{"formula": "BaThAs2", "sg": "R-3m", "xc": "r2SCAN+rVV10 shifted to the HSE06 gap", "zero-frequency electronic refractive index": 3.43, "ε∞": 11.7, "refractive index at 589 nm": 3.33, "long-wavelength Δn": 0.189, "optical birefringence at 589 nm": 0.321, "direct absorption onset at α = 1 μm⁻¹ [eV]": 0.96}
{"formula": "Sc5MnPt6", "sg": "Immm, no. 71", "xc": "r2SCAN", "Mn spin moment magnitude (with SOC) [μ_B]": 4.30}
{"formula": "Li3Ba2US6", "sg": "C2/m, no. 12", "xc": "r2SCAN+rVV10", "U spin moment magnitude (with SOC) [μ_B]": 1.09}
{"formula": "Sc6Mn2Sn", "sg": "Immm, no. 71", "xc": "r2SCAN", "ΔEf [eV atom⁻¹]": -0.21}
{"formula": "CeAm2TaO6", "sg": "P2_1/c, no. 14", "xc": "r2SCAN+U", "tantalum electric field gradient (Vzz) [×10²¹ V/m²]": -6.31, "EFG asymmetry (Ta)": 0.67, "size of the Ta NMR quadrupolar coupling CQ [MHz]": 484, "highest-frequency Ta NQR line [MHz]": 98.7}
{"formula": "Hf3Pt12In", "sg": "P4/mmm, no. 123", "xc": "r2SCAN", "bulk modulus [GPa]": 239}
{"formula": "LaMn5Ge3", "sg": "Cmcm, no. 63", "xc": "r2SCAN", "average QTAIM atomic volume of La [Å^3]": 23.2, "average QTAIM atomic volume of Mn [Å^3]": 14.1, "average QTAIM atomic volume of Ge [Å^3]": 22.7}
{"formula": "Ta6CoAs2", "sg": "P-62m, no. 189", "xc": "r2SCAN", "maximum ρλ over the transport axes [×10⁻¹⁶ Ω m²]": 16.8}
{"formula": "RbScSnBr6", "sg": "P312, no. 149", "xc": "r2SCAN+rVV10", "calculated minimum direct band gap with spin-orbit coupling [eV]": 2.73}
{"formula": "BaSrMgZn", "sg": "P4mm", "xc": "r2SCAN", "barium electric field gradient (Vzz) [×10²¹ V/m²]": -3.33, "EFG asymmetry (Ba)": 0.00, "size of the Ba NMR quadrupolar coupling CQ [MHz]": 19.0, "highest-frequency Ba NQR line [MHz]": 9.50, "strontium electric field gradient (Vzz) [×10²¹ V/m²]": 1.08, "EFG asymmetry (Sr)": 0.00}
{"formula": "C8H12Br4CuN6", "sg": "P21/c", "xc": "r2SCAN+rVV10", "electron effective mass mn* (density of states) [m₀]": 11, "NC (300 K) [cm^-3]": 9.2e+20, "energy difference from the first conduction band to the next with the same spin [eV]": 0.00, "hole effective mass mp* [m₀]": 15, "density of states effective mass of holes [m₀]": 9.6, "Nv at 300 K [cm^-3]": 7.5e+20}
{"formula": "Cs2NpO2(SO4)2", "sg": "P21/c", "xc": "r2SCAN shifted to the HSE06 gap", "direct absorption onset at α = 1 μm⁻¹ [eV]": 4.04, "calculated onset energy in excess of the band gap Eg [eV]": 0.60, "direct absorption onset at α = 10 μm⁻¹ [eV]": 4.26, "589 nm absorption coefficient due to k-conserving transitions [per μm]": 0.00, "η_max of an ideal 0.5 μm thick solar cell (direct transitions only) [%]": 0.5}